Crystal, Symmetry, Method, Remark, AcLaTl2Se4–AcLaTl2S4 mixing energy (P2/m endmembers as reference) [meV per atom]
AcLaTl2SeS3, Pm, optB86b-vdW, doubtful: it includes the strain energy of another functional's geometry, -0.128